Compound & Symmetry & Method & Result \\
\hline
In2SeS & P-6m2, No. 187 & PET-OMAD-S+D3(BJ) (machine-learned potential) & lowest optical phonon at the zone centre (negative if imaginary) 22.78 cm⁻¹ \\
GaSbTe3 & Immm, No. 71 & SevenNet-l3i5 (machine-learned potential) & lowest optical phonon at the zone centre (negative if imaginary) -42.61 cm⁻¹ \\
MgZnO2 & P3m1, No. 156 & PBEsol & lowest optical phonon at the zone centre (negative if imaginary) 131.1 cm⁻¹; mean electronic relative permittivity 3.804 \\
GeSi5 & P3m1, No. 156 & GFN1-xTB (tight binding) & lowest optical phonon at the zone centre (negative if imaginary) 72.41 cm⁻¹ \\